Within revPBE, monoclinic AgBiSeS (P2/m) (remark: doubtful: it includes the strain energy of another functional's geometry) is found to have a ΔH_mix relative to AgBiSe2 (R-3m) and AgBiS2 (R-3m) of 7.336 meV atom⁻¹.